With r2SCAN + a Boltzmann size-effect model, we obtain for Hf2Si (I4/mcm) ((110) top surface, current along [001], single crystal with fully diffuse surfaces) (remark: not checked against measurements; its bulk resistivity comes from a calculation that missed its lab check) a thin-film resistivity at 295 K (5 nm thick) of 20.0 μΩ cm, a thin-film resistivity at 295 K (10 nm thick) of 16.7 μΩ cm and a thin-film resistivity at 295 K (20 nm thick) of 15.0 μΩ cm. With r2SCAN + a Boltzmann size-effect model, we obtain for D03 AlCu3 ((110)-oriented single crystal, current direction [1-10], completely diffuse boundary scattering at the surfaces) (remark: not checked against measurements; its bulk resistivity comes from a calculation that missed its lab check; the phonons aren't converged; the lattice has imaginary phonons at 295 K in one or more functionals) a thin-film resistivity at 295 K (5 nm thick) of 9.76 μΩ cm, a thin-film resistivity at 295 K (10 nm thick) of 7.33 μΩ cm and a thin-film resistivity at 295 K (20 nm thick) of 5.85 μΩ cm. With r2SCAN + a Boltzmann size-effect model, we obtain for L11 CuPt (R-3m) ((0001)-oriented single crystal, current direction [11-20], completely diffuse boundary scattering at the surfaces) (remark: not checked against measurements; its bulk resistivity comes from a calculation that missed its lab check) a thin-film resistivity at 295 K (5 nm thick) of 4.88 μΩ cm, a thin-film resistivity at 295 K (10 nm thick) of 4.10 μΩ cm and a thin-film resistivity at 295 K (20 nm thick) of 3.62 μΩ cm. Calculations on L21 AlTiCu2 (Fuchs–Sondheimer p = 0, no grain-boundary scattering, averaged over orientations) with PBEsol + a Boltzmann size-effect model (remark: not checked against measurements; its bulk resistivity comes from a calculation that missed its lab check) yield a thin-film resistivity at 295 K (5 nm thick) of 27.4 μΩ cm, a thin-film resistivity at 295 K (10 nm thick) of 21.7 μΩ cm, a thin-film resistivity at 295 K (20 nm thick) of 18.8 μΩ cm and a thin-film resistivity at 295 K (50 nm thick) of 17.2 μΩ cm. Calculations on hexagonal Rh3W (P63/mmc) ((10-11)-oriented single crystal, current direction [-12-10], completely diffuse boundary scattering at the surfaces) with r2SCAN + a Boltzmann size-effect model (remark: not checked against measurements; its bulk resistivity comes from a calculation that missed its lab check) yield a thin-film resistivity at 295 K (5 nm thick) of 35.4 μΩ cm, a thin-film resistivity at 295 K (10 nm thick) of 29.2 μΩ cm and a thin-film resistivity at 295 K (20 nm thick) of 26.0 μΩ cm. Calculations on Pd2Si (P-62m) (averaged over orientations, single crystal with fully diffuse surfaces) with RPBE + a Boltzmann size-effect model (remark: not checked against measurements; its bulk resistivity comes from a calculation that missed its lab check; the phonons aren't converged) yield a thin-film resistivity at 295 K (5 nm thick) of 43.5 μΩ cm, a thin-film resistivity at 295 K (10 nm thick) of 34.1 μΩ cm, a thin-film resistivity at 295 K (20 nm thick) of 29.3 μΩ cm and a thin-film resistivity at 295 K (50 nm thick) of 26.5 μΩ cm. Calculations on NiAs-type RhTe ((0001)-oriented single crystal, current direction [11-20], completely diffuse boundary scattering at the surfaces) with r2SCAN + a Boltzmann size-effect model (remark: not checked against measurements; its bulk resistivity comes from a calculation that missed its lab check) yield a thin-film resistivity at 295 K (5 nm thick) of 47.4 μΩ cm, a thin-film resistivity at 295 K (10 nm thick) of 37.0 μΩ cm and a thin-film resistivity at 295 K (20 nm thick) of 32.1 μΩ cm. Calculations on tetragonal Mo3B2 (P4/mbm) ((111)-oriented single crystal, current direction [10-1], completely diffuse boundary scattering at the surfaces) with r2SCAN + a Boltzmann size-effect model (remark: not checked against measurements; its bulk resistivity comes from a calculation that missed its lab check) yield a thin-film resistivity at 295 K (5 nm thick) of 28.2 μΩ cm, a thin-film resistivity at 295 K (10 nm thick) of 24.4 μΩ cm and a thin-film resistivity at 295 K (20 nm thick) of 22.5 μΩ cm. Calculations on tetragonal Cu2SrSi2 (I4/mmm) ((110) surface orientation, in-plane transport direction orthogonal to [1-11], no grain boundaries, purely diffuse surface scattering) with r2SCAN + a Boltzmann size-effect model (remark: not checked against measurements; its bulk resistivity comes from a calculation that missed its lab check) yield a thin-film resistivity at 295 K (5 nm thick) of 21.0 μΩ cm, a thin-film resistivity at 295 K (10 nm thick) of 15.8 μΩ cm and a thin-film resistivity at 295 K (20 nm thick) of 13.1 μΩ cm. With r2SCAN + a Boltzmann size-effect model, we obtain for orthorhombic AgCa (Cmcm) ((101) surface orientation, in-plane transport direction orthogonal to [10-1], no grain boundaries, purely diffuse surface scattering) (remark: not checked against measurements; its bulk resistivity comes from a calculation that missed its lab check) a thin-film resistivity at 295 K (5 nm thick) of 32.8 μΩ cm, a thin-film resistivity at 295 K (10 nm thick) of 23.4 μΩ cm and a thin-film resistivity at 295 K (20 nm thick) of 18.2 μΩ cm. With r2SCAN + a Boltzmann size-effect model, we obtain for tetragonal SnAuCu (I4/mmm) ((110) surface orientation, in-plane transport direction orthogonal to [1-10], no grain boundaries, purely diffuse surface scattering) (remark: not checked against measurements; its bulk resistivity comes from a calculation that missed its lab check) a thin-film resistivity at 295 K (5 nm thick) of 26.3 μΩ cm, a thin-film resistivity at 295 K (10 nm thick) of 21.4 μΩ cm and a thin-film resistivity at 295 K (20 nm thick) of 18.5 μΩ cm. Calculations on CsCl-type AlSc ((110) surface orientation, in-plane transport direction orthogonal to [001], no grain boundaries, purely diffuse surface scattering) with r2SCAN + a Boltzmann size-effect model (remark: not checked against measurements; its bulk resistivity comes from a calculation that missed its lab check) yield a thin-film resistivity at 295 K (5 nm thick) of 33.3 μΩ cm, a thin-film resistivity at 295 K (10 nm thick) of 24.2 μΩ cm and a thin-film resistivity at 295 K (20 nm thick) of 19.2 μΩ cm.